Relaxed structures from a DFT study of Si on Ga's site at the P core of the 90° Shockley partial in GaP (F-43m)

They can include metastable forms and reference structures, such as a clean host or a free molecule. Learned potentials proposed many of the starting structures, and made any amorphous part.

The defect in the dipole's cell (Ga287P288Si, charge -2, net moment 1 μB), relaxed in r2SCAN:
576
Lattice="18.8726 -18.9398 0.0166 21.1277 18.9398 -0.0294 0 0 15.4207" pbc="T T T"
P 19.635 -16.18 0.017
Ga 21.836 -15.381 0.019
P 15.049 -13.044 0.014
P 21.742 -13.016 0.013
Ga 17.279 -12.242 0.015
Ga 23.936 -12.191 0.007
P 10.553 -9.887 0.02
P 17.268 -9.87 0.012
P 23.914 -9.841 0.006
Ga 19.498 -9.078 0.01
P 19.549 -6.713 0.007
P 26.147 -6.726 0.009
Ga 8.269 -5.881 0.019
Ga 15.098 -5.91 0.005
Ga 21.779 -5.913 0.003
Ga 28.345 -5.945 0.013
P 21.885 -3.554 0.007
P 28.433 -3.619 0.02
P 34.839 -3.637 0.027
P 8.182 -3.518 0.018
P 15.225 -3.546 0.002
Ga 3.663 -2.754 0.017
Ga 17.494 -2.761 0.006
Ga 24.109 -2.746 0.008
P 17.823 -0.411 0.007
P 24.377 -0.395 0.001
Ga 34.434 0.279 0.006
Ga 1.068 0.394 0.021
Ga 20.053 0.402 -0.005
P 27.024 2.731 0.004
P 34.03 2.654 -0.004
P 20.324 2.757 0.003
P 13.809 2.891 -0.003
Ga 36.247 3.52 -0.013
Ga 16.002 3.607 0.004
Ga 22.567 3.558 0.005
P 16.073 5.949 0.006
P 22.678 5.921 0.002
P 29.399 5.86 0.026
Ga 31.661 6.643 -0.002
Ga 18.279 6.722 -0.001
Ga 24.921 6.705 0.007
P 18.298 9.073 0
P 24.954 9.073 0
Ga 13.88 9.828 0.015
Ga 20.508 9.869 -0.006
Ga 27.193 9.864 0.008
P 13.834 12.163 0.038
P 20.468 12.226 -0.01
P 27.168 12.235 -0.005
Ga 16.036 12.972 -0.002
Ga 22.682 13.021 -0.011
P 22.579 15.379 -0.019
Ga 18.123 16.159 -0.01
Ga 30.633 -2.825 0.095
P 3.316 -0.399 0.074
Ga 7.598 0.393 0.053
Ga 29.343 3.464 0.051
P 30.984 -0.546 0.187
Ga 13.385 0.591 0.24
Ga 11.162 0.588 1.3
P 11.775 -3.433 1.794
P 10.549 2.835 1.83
P 16.307 -16.185 1.935
Ga 18.518 -15.383 1.942
P 18.418 -13.019 1.94
P 25.039 -12.977 1.918
Ga 13.896 -12.277 1.944
Ga 20.633 -12.23 1.939
P 13.905 -9.881 1.936
P 20.608 -9.867 1.936
P 27.221 -9.851 1.918
Ga 16.147 -9.08 1.942
Ga 22.819 -9.068 1.937
Ga 29.441 -9.115 1.925
P 29.442 -6.786 1.913
P 16.197 -6.703 1.944
P 22.855 -6.711 1.934
P 9.454 -6.639 1.941
Ga 18.444 -5.919 1.939
Ga 25.068 -5.925 1.936
Ga 11.713 -5.823 1.878
P 18.565 -3.554 1.948
P 25.163 -3.572 1.927
Ga 20.811 -2.751 1.939
Ga 27.377 -2.797 1.927
Ga 33.778 -2.764 1.949
Ga 14.124 -2.7 1.911
P 33.347 -0.486 1.904
P 21.084 -0.395 1.946
P 27.633 -0.448 1.883
Ga 23.325 0.416 1.93
Ga 37.785 0.392 1.901
P 4.07 2.765 1.928
P 17.035 2.756 1.932
P 23.663 2.765 1.938
Ga 32.829 3.375 1.928
Ga 25.946 3.536 1.944
Ga 6.237 3.614 1.895
Ga 19.25 3.554 1.935
Ga 12.709 3.682 1.899
P 32.785 5.805 1.921
P 19.357 5.915 1.929
P 26.038 5.909 1.937
P 12.755 6.014 1.92
Ga 8.365 6.75 1.877
Ga 14.976 6.723 1.93
Ga 21.579 6.716 1.93
P 14.983 9.062 1.937
P 21.614 9.079 1.925
P 28.331 9.065 1.937
Ga 17.19 9.849 1.927
Ga 23.841 9.875 1.927
P 17.148 12.193 1.922
P 23.814 12.24 1.921
Ga 19.345 13.007 1.916
Ga 26.044 13.047 1.925
P 19.252 15.358 1.909
Ga 21.438 16.167 1.908
P 21.143 18.528 1.911
Ga 9.441 -9.042 1.95
Ga 31.629 -5.969 1.994
P 4.834 -3.527 1.952
Ga 7.064 -2.684 1.984
P 14.631 -0.382 1.984
Ga 4.459 0.408 1.986
Ga 16.828 0.392 1.96
P 30.475 2.619 1.991
Ga 28.303 6.67 1.961
P 31.607 -3.638 2.06
P 6.746 -0.326 2.105
Ga 29.904 0.274 2.09
P 11.314 -0.349 3.526
Ga 34.513 0.359 3.705
Ga 26.114 -9.101 3.849
P 12.817 -6.64 3.839
Ga 28.343 -6.061 3.849
P 28.348 -3.751 3.833
Ga 10.757 -2.645 3.773
P 36.768 -0.412 3.84
Ga 26.611 0.375 3.787
P 34.078 2.714 3.844
P 13.733 2.775 3.818
P 7.279 2.893 3.845
Ga 36.296 3.546 3.834
Ga 9.474 3.664 3.774
P 9.465 6.005 3.798
Ga 31.678 6.656 3.849
Ga 11.668 6.761 3.849
P 20.458 12.215 3.845
P 27.222 12.293 3.847
Ga 22.671 13.013 3.845
P 22.568 15.371 3.838
Ga 18.154 16.17 3.837
P 19.642 -16.176 3.872
Ga 21.845 -15.38 3.874
P 15.073 -13.025 3.867
P 21.741 -13.02 3.867
Ga 17.298 -12.231 3.868
Ga 23.943 -12.226 3.859
P 10.559 -9.878 3.873
P 17.279 -9.864 3.866
P 23.908 -9.872 3.86
Ga 19.506 -9.076 3.865
Ga 12.792 -9.038 3.857
P 26.125 -6.764 3.855
P 19.551 -6.712 3.864
Ga 15.084 -5.879 3.872
Ga 21.773 -5.911 3.861
Ga 8.342 -5.776 3.874
P 21.895 -3.553 3.862
P 34.866 -3.617 3.854
P 15.178 -3.507 3.882
P 8.364 -3.36 3.879
Ga 3.644 -2.762 3.869
Ga 24.122 -2.756 3.854
Ga 17.468 -2.744 3.876
P 3.318 -0.402 3.871
P 17.803 -0.394 3.933
P 24.384 -0.402 3.854
Ga 1.089 0.402 3.853
Ga 13.522 0.392 3.893
Ga 20.048 0.404 3.899
P 27.067 2.713 3.873
P 20.331 2.76 3.865
Ga 29.42 3.422 3.93
Ga 15.944 3.544 3.851
Ga 22.572 3.564 3.863
P 29.426 5.833 3.897
P 16.04 5.904 3.854
P 22.687 5.93 3.858
Ga 18.254 6.694 3.854
Ga 24.931 6.72 3.859
P 18.284 9.049 3.851
P 11.665 9.096 3.852
P 24.974 9.095 3.853
Ga 13.885 9.832 3.863
Ga 20.495 9.857 3.851
Ga 27.219 9.904 3.855
P 13.867 12.166 3.877
Ga 16.057 12.982 3.852
Ga 30.482 -2.894 4.001
Ga 7.732 0.586 4.105
P 29.928 -0.598 4.494
Ga 9.949 0.582 5.168
P 27.882 -0.583 5.521
Ga 27.379 -2.879 5.744
P 33.545 -0.447 5.654
P 10.518 2.831 5.685
Ga 8.368 6.741 5.741
P 16.312 -16.178 5.802
Ga 18.527 -15.381 5.804
P 18.422 -13.016 5.8
P 25.037 -12.975 5.8
Ga 13.944 -12.225 5.794
Ga 20.637 -12.229 5.797
P 20.61 -9.865 5.795
P 27.223 -9.852 5.776
P 13.928 -9.846 5.784
Ga 16.168 -9.064 5.793
Ga 22.821 -9.068 5.784
Ga 29.435 -9.097 5.799
Ga 9.442 -9.04 5.799
P 29.439 -6.762 5.813
P 16.215 -6.696 5.789
P 22.857 -6.712 5.789
P 9.453 -6.64 5.8
Ga 31.653 -6.019 5.824
Ga 18.46 -5.914 5.795
Ga 25.072 -5.937 5.777
Ga 11.71 -5.824 5.785
P 4.81 -3.551 5.79
P 18.586 -3.554 5.791
P 25.161 -3.588 5.784
P 11.761 -3.43 5.783
Ga 20.833 -2.75 5.793
Ga 33.771 -2.81 5.758
Ga 7.027 -2.698 5.789
Ga 14.08 -2.679 5.831
P 21.149 -0.399 5.805
Ga 4.301 0.4 5.832
Ga 16.664 0.403 5.849
Ga 23.385 0.416 5.795
Ga 37.823 0.405 5.758
P 4.06 2.77 5.792
P 17.01 2.756 5.787
P 23.675 2.769 5.788
Ga 19.236 3.547 5.784
Ga 25.952 3.54 5.777
Ga 32.942 3.521 5.787
Ga 6.238 3.615 5.794
Ga 12.716 3.591 5.755
P 19.349 5.91 5.782
P 26.042 5.913 5.786
P 32.843 5.898 5.78
P 12.743 5.951 5.769
Ga 14.96 6.7 5.78
Ga 21.572 6.711 5.78
Ga 28.303 6.688 5.796
P 14.978 9.045 5.784
P 21.609 9.073 5.778
P 28.33 9.077 5.783
Ga 17.188 9.833 5.777
Ga 23.836 9.867 5.777
P 17.156 12.179 5.771
P 23.806 12.23 5.771
Ga 19.351 13.005 5.775
Ga 26.033 13.031 5.768
P 19.264 15.361 5.764
Ga 21.452 16.174 5.771
P 21.192 18.541 5.775
P 31.632 -3.689 5.861
P 6.489 -0.381 5.862
P 30.701 2.68 5.871
P 14.372 -0.324 5.952
Ga 31.372 0.373 6.071
P 9.797 -0.372 7.375
Ga 10.405 -2.668 7.622
Ga 34.56 0.346 7.587
Ga 26.897 0.372 7.632
Ga 9.49 3.633 7.629
P 19.641 -16.175 7.739
Ga 21.841 -15.376 7.735
P 15.07 -13.02 7.729
P 21.747 -13.01 7.727
Ga 17.299 -12.227 7.73
Ga 23.941 -12.184 7.716
P 10.56 -9.865 7.732
P 17.28 -9.856 7.726
P 23.923 -9.832 7.715
Ga 12.802 -9.058 7.715
Ga 19.51 -9.068 7.724
Ga 26.136 -9.061 7.698
P 12.845 -6.676 7.694
P 19.564 -6.702 7.728
P 26.168 -6.707 7.708
Ga 8.269 -5.879 7.729
Ga 15.103 -5.902 7.718
Ga 21.796 -5.904 7.725
Ga 28.371 -5.92 7.726
P 34.862 -3.65 7.675
P 28.465 -3.572 7.714
P 8.182 -3.516 7.729
P 15.229 -3.54 7.714
P 21.917 -3.541 7.722
Ga 3.669 -2.753 7.734
Ga 17.499 -2.755 7.72
Ga 24.151 -2.737 7.708
P 17.829 -0.406 7.721
P 24.562 -0.397 7.656
P 36.779 -0.424 7.683
Ga 20.062 0.404 7.712
P 27.117 2.73 7.678
P 34.08 2.698 7.717
P 7.33 2.781 7.701
P 20.325 2.761 7.712
P 13.806 2.892 7.705
Ga 29.436 3.467 7.748
Ga 36.299 3.548 7.711
Ga 15.997 3.611 7.713
Ga 22.567 3.563 7.707
P 22.677 5.925 7.709
P 29.43 5.864 7.717
P 9.459 5.978 7.663
P 16.069 5.952 7.71
Ga 11.664 6.737 7.698
Ga 18.276 6.723 7.709
Ga 24.92 6.707 7.708
Ga 31.681 6.674 7.709
P 11.659 9.086 7.712
P 18.298 9.071 7.707
P 24.955 9.075 7.706
Ga 13.887 9.806 7.716
Ga 20.508 9.869 7.706
Ga 27.192 9.869 7.708
P 13.851 12.138 7.738
P 20.472 12.225 7.702
P 27.167 12.239 7.701
Ga 16.054 12.95 7.695
Ga 22.685 13.021 7.702
P 22.585 15.379 7.701
Ga 18.149 16.149 7.688
Ga 30.706 -2.887 7.848
P 3.331 -0.397 7.8
Ga 1.091 0.402 7.76
Ga 7.596 0.393 7.766
Ga 13.38 0.592 7.951
P 31.319 -0.605 8.276
Ga 11.159 0.586 9.01
P 33.338 -0.613 9.341
P 11.774 -3.431 9.505
P 10.548 2.833 9.54
P 25.039 -12.972 9.63
P 13.909 -9.876 9.65
P 27.215 -9.851 9.624
Ga 22.834 -9.056 9.646
Ga 25.108 -5.891 9.627
Ga 11.713 -5.821 9.59
P 25.202 -3.542 9.644
Ga 33.784 -2.923 9.61
Ga 27.431 -2.795 9.648
Ga 14.123 -2.699 9.62
Ga 20.829 -2.742 9.644
P 21.149 -0.391 9.631
P 27.779 -0.447 9.644
Ga 23.425 0.407 9.593
Ga 37.76 0.394 9.641
P 4.073 2.768 9.644
P 17.034 2.761 9.64
P 23.684 2.764 9.621
Ga 32.818 3.399 9.643
Ga 25.964 3.525 9.618
Ga 6.239 3.616 9.609
Ga 19.249 3.558 9.642
Ga 12.71 3.673 9.611
P 32.789 5.819 9.632
P 19.356 5.919 9.638
P 26.046 5.903 9.624
P 12.761 6.002 9.634
Ga 8.365 6.744 9.589
Ga 14.981 6.715 9.64
Ga 21.579 6.717 9.638
Ga 28.303 6.687 9.642
P 14.99 9.052 9.644
P 21.614 9.079 9.636
P 28.33 9.077 9.633
Ga 17.195 9.843 9.635
Ga 23.842 9.874 9.635
P 17.157 12.189 9.628
P 23.816 12.239 9.633
Ga 19.352 13.004 9.628
Ga 26.045 13.045 9.636
P 19.249 15.357 9.622
Ga 21.436 16.169 9.623
P 21.125 18.53 9.634
P 16.309 -16.183 9.667
Ga 18.524 -15.378 9.667
P 18.422 -13.015 9.658
Ga 13.902 -12.271 9.657
Ga 20.639 -12.222 9.654
P 20.62 -9.858 9.651
Ga 16.151 -9.076 9.655
Ga 29.425 -9.121 9.665
Ga 9.442 -9.037 9.663
P 29.399 -6.751 9.714
P 16.201 -6.699 9.658
P 22.894 -6.697 9.658
P 9.454 -6.636 9.652
Ga 31.663 -6.075 9.715
Ga 18.449 -5.913 9.652
P 4.835 -3.529 9.668
P 18.579 -3.548 9.657
Ga 7.066 -2.684 9.698
P 14.63 -0.382 9.692
Ga 4.465 0.41 9.709
Ga 16.825 0.396 9.668
P 30.47 2.671 9.722
P 31.641 -3.78 9.761
P 6.75 -0.326 9.821
Ga 30.008 0.333 9.957
P 11.314 -0.35 11.237
P 12.815 -6.643 11.55
Ga 10.757 -2.645 11.485
P 36.607 -0.429 11.5
Ga 34.25 0.28 11.527
Ga 26.675 0.398 11.548
P 13.738 2.768 11.528
Ga 9.476 3.658 11.485
P 9.465 5.999 11.509
Ga 18.13 16.166 11.542
P 19.649 -16.173 11.589
Ga 21.852 -15.37 11.588
P 15.043 -13.059 11.582
P 21.752 -13.006 11.58
Ga 17.276 -12.25 11.583
Ga 23.957 -12.205 11.572
P 10.557 -9.883 11.586
P 17.271 -9.878 11.578
P 23.934 -9.837 11.572
Ga 19.501 -9.08 11.576
Ga 26.154 -9.084 11.563
Ga 12.787 -9.043 11.571
P 19.557 -6.714 11.574
P 26.221 -6.698 11.573
Si 28.367 -5.966 11.584
Ga 15.08 -5.88 11.582
Ga 21.782 -5.904 11.572
Ga 8.342 -5.778 11.587
P 28.43 -3.7 11.592
P 34.852 -3.638 11.57
P 15.179 -3.507 11.59
P 21.908 -3.546 11.569
P 8.364 -3.362 11.591
Ga 3.639 -2.764 11.583
Ga 17.469 -2.742 11.579
Ga 24.136 -2.738 11.57
P 3.307 -0.404 11.585
P 17.815 -0.393 11.628
P 24.428 -0.389 11.551
Ga 1.073 0.4 11.573
Ga 13.523 0.387 11.602
Ga 20.068 0.403 11.578
P 27.038 2.746 11.569
P 33.999 2.656 11.558
P 20.338 2.76 11.564
P 7.281 2.891 11.556
Ga 15.947 3.544 11.563
Ga 29.345 3.508 11.632
Ga 36.243 3.503 11.556
Ga 22.582 3.557 11.556
P 16.044 5.905 11.568
P 22.691 5.924 11.559
P 29.399 5.888 11.587
Ga 31.667 6.649 11.568
Ga 11.671 6.742 11.56
Ga 18.257 6.697 11.566
Ga 24.936 6.712 11.557
P 11.674 9.078 11.563
P 18.285 9.053 11.565
P 24.976 9.089 11.557
Ga 13.902 9.796 11.583
Ga 20.497 9.857 11.563
Ga 27.219 9.9 11.563
P 13.884 12.119 11.606
P 20.458 12.215 11.56
P 27.223 12.29 11.557
Ga 16.065 12.964 11.56
Ga 22.671 13.012 11.557
P 22.561 15.37 11.553
Ga 30.647 -2.863 11.682
P 31.015 -0.588 11.814
Ga 7.737 0.585 11.818
Ga 9.952 0.58 12.881
P 10.521 2.829 13.396
P 16.284 -16.197 13.507
Ga 18.505 -15.393 13.511
P 18.412 -13.026 13.509
P 25.036 -12.975 13.511
Ga 13.886 -12.286 13.507
Ga 20.631 -12.231 13.507
P 13.902 -9.889 13.493
P 20.611 -9.865 13.503
P 27.217 -9.859 13.494
Ga 16.145 -9.089 13.502
Ga 22.826 -9.061 13.498
Ga 29.422 -9.111 13.483
Ga 9.441 -9.045 13.512
P 16.201 -6.715 13.496
P 22.881 -6.702 13.489
P 29.399 -6.746 13.451
P 9.452 -6.643 13.512
Ga 31.655 -6.024 13.525
Ga 18.446 -5.924 13.499
Ga 25.094 -5.896 13.516
Ga 11.708 -5.826 13.495
P 4.81 -3.555 13.5
P 18.576 -3.562 13.495
P 25.178 -3.55 13.502
P 11.762 -3.432 13.493
Ga 20.822 -2.754 13.494
Ga 27.4 -2.791 13.527
Ga 33.785 -2.835 13.511
Ga 7.026 -2.7 13.499
Ga 14.081 -2.68 13.54
P 33.381 -0.554 13.505
P 21.129 -0.402 13.497
P 27.68 -0.446 13.48
Ga 4.302 0.398 13.538
Ga 23.358 0.416 13.481
Ga 37.708 0.373 13.45
P 30.435 2.632 13.548
P 4.064 2.769 13.502
P 17.016 2.755 13.496
P 23.66 2.768 13.494
Ga 32.781 3.357 13.51
Ga 19.244 3.544 13.49
Ga 6.24 3.614 13.504
Ga 12.722 3.582 13.464
Ga 25.928 3.551 13.497
P 32.777 5.793 13.49
P 12.752 5.939 13.475
P 19.354 5.908 13.492
P 26.032 5.92 13.495
Ga 8.368 6.731 13.451
Ga 14.965 6.696 13.498
Ga 21.579 6.705 13.488
Ga 28.29 6.697 13.516
P 14.983 9.041 13.514
P 21.612 9.068 13.488
P 28.325 9.082 13.498
Ga 17.189 9.841 13.493
Ga 23.839 9.86 13.486
P 17.15 12.189 13.495
P 23.807 12.224 13.481
Ga 19.344 13.012 13.486
Ga 26.033 13.025 13.48
P 19.239 15.367 13.477
Ga 21.429 16.176 13.478
P 21.121 18.538 13.465
P 31.639 -3.73 13.594
P 6.49 -0.383 13.571
Ga 16.673 0.401 13.55
P 14.379 -0.325 13.659
Ga 29.954 0.254 13.673
P 9.8 -0.373 15.086
Ga 10.406 -2.669 15.332
Ga 9.491 3.633 15.339
Ga 12.792 -9.073 15.422
Ga 26.125 -9.073 15.421
P 12.84 -6.687 15.402
P 36.716 -0.427 15.408
Ga 26.62 0.384 15.382
P 7.333 2.78 15.409
P 9.46 5.977 15.374
Ga 11.666 6.735 15.391
P 11.66 9.081 15.394
